{"compound": "FeSn₂(CN)₆", "space_group": "No. 147", "method": "r²SCAN+rVV10", "⟨V_Bader⟩(Fe) [Å3]": 7.8, "⟨V_Bader⟩(Sn) [Å3]": 25.6, "⟨V_Bader⟩(C) [Å3]": 10.0, "⟨V_Bader⟩(N) [Å3]": 18.5}
{"compound": "Hf₁₁Ni₄Zn₉", "space_group": "No. 65", "method": "DFT (r2SCAN)", "⟨V_Bader⟩(Hf) [Å3]": 15.7, "⟨V_Bader⟩(Ni) [Å3]": 17.1, "⟨V_Bader⟩(Zn) [Å3]": 18.4}
{"compound": "K₂Na₃InCl₆", "space_group": "No. 12", "method": "r²SCAN+rVV10", "⟨V_Bader⟩(K) [Å3]": 20.5, "⟨V_Bader⟩(Na) [Å3]": 9.4, "⟨V_Bader⟩(In) [Å3]": 29.6, "⟨V_Bader⟩(Cl) [Å3]": 35.3}
{"compound": "Sc2Ag8Zn", "space_group": "C2/m", "method": "DFT (r2SCAN)", "⟨V_Bader⟩(Sc) [Å3]": 11.4, "⟨V_Bader⟩(Ag) [Å3]": 19.7, "⟨V_Bader⟩(Zn) [Å3]": 15.2}
{"compound": "BaNiSi₂", "space_group": "No. 59", "method": "DFT (r2SCAN)", "⟨V_Bader⟩(Ba) [Å3]": 27.9, "⟨V_Bader⟩(Ni) [Å3]": 16.5, "⟨V_Bader⟩(Si) [Å3]": 19.2}
{"compound": "Ta4AlSiC2", "space_group": "P-6m2", "method": "DFT (r2SCAN)", "⟨V_Bader⟩(Ta) [Å3]": 13.9, "⟨V_Bader⟩(Al) [Å3]": 16.7, "⟨V_Bader⟩(Si) [Å3]": 17.4, "⟨V_Bader⟩(C) [Å3]": 11.0}
{"compound": "Ba2Sn7", "space_group": "R-3m", "method": "DFT (r2SCAN)", "⟨V_Bader⟩(Ba) [Å3]": 30.8, "⟨V_Bader⟩(Sn) [Å3]": 32.3}
{"compound": "In2ThCl6", "space_group": "P21/c", "method": "r²SCAN+rVV10", "⟨V_Bader⟩(In) [Å3]": 30.2, "⟨V_Bader⟩(Th) [Å3]": 19.8, "⟨V_Bader⟩(Cl) [Å3]": 33.6}
{"compound": "Zr₂CuAl₅", "space_group": "No. 55", "method": "DFT (r2SCAN)", "⟨V_Bader⟩(Zr) [Å3]": 16.0, "⟨V_Bader⟩(Cu) [Å3]": 17.7, "⟨V_Bader⟩(Al) [Å3]": 16.6}
{"compound": "Na₂VBr₄", "space_group": "No. 65", "method": "r²SCAN+U+rVV10", "⟨V_Bader⟩(Na) [Å3]": 9.2, "⟨V_Bader⟩(V) [Å3]": 12.7, "⟨V_Bader⟩(Br) [Å3]": 38.7}
{"compound": "CaGa₂Sb₂", "space_group": "No. 166", "method": "r²SCAN+rVV10", "⟨V_Bader⟩(Ca) [Å3]": 15.3, "⟨V_Bader⟩(Ga) [Å3]": 21.0, "⟨V_Bader⟩(Sb) [Å3]": 40.1}
{"compound": "MoHC₂O₃Cl₆", "space_group": "No. 2", "method": "r²SCAN+U+rVV10", "⟨V_Bader⟩(Mo) [Å3]": 11.4, "⟨V_Bader⟩(H) [Å3]": 2.1, "⟨V_Bader⟩(C) [Å3]": 5.2, "⟨V_Bader⟩(O) [Å3]": 16.4, "⟨V_Bader⟩(Cl) [Å3]": 29.7}
{"compound": "K₄PdAs₂S₈", "space_group": "No. 2", "method": "r²SCAN+rVV10", "⟨V_Bader⟩(K) [Å3]": 21.5, "⟨V_Bader⟩(Pd) [Å3]": 19.4, "⟨V_Bader⟩(As) [Å3]": 14.7, "⟨V_Bader⟩(S) [Å3]": 32.4}
{"compound": "Pt4Cu5Ag", "space_group": "Pmmm", "method": "DFT (r2SCAN)", "⟨V_Bader⟩(Pt) [Å3]": 17.1, "⟨V_Bader⟩(Cu) [Å3]": 10.5, "⟨V_Bader⟩(Ag) [Å3]": 15.8}
{"compound": "Cd2RuF8", "space_group": "C2/m", "method": "DFT (r2SCAN)", "⟨V_Bader⟩(Cd) [Å3]": 14.8, "⟨V_Bader⟩(Ru) [Å3]": 10.4, "⟨V_Bader⟩(F) [Å3]": 14.3}
{"compound": "ScMg₂Au₄Zn", "space_group": "No. 166", "method": "DFT (r2SCAN)", "⟨V_Bader⟩(Sc) [Å3]": 10.6, "⟨V_Bader⟩(Mg) [Å3]": 5.7, "⟨V_Bader⟩(Au) [Å3]": 26.4, "⟨V_Bader⟩(Zn) [Å3]": 12.9}